DFT results

NO/Rh(111), clean surface (coverage 1.01 per nm², intact) was studied in r2SCAN+rVV10, where its shortest N(adsorbate)-Rh(surface) bond length equals 2.00 Å and its largest-magnitude change in N-O bond length on adsorption (signed) equals 0.055 Å.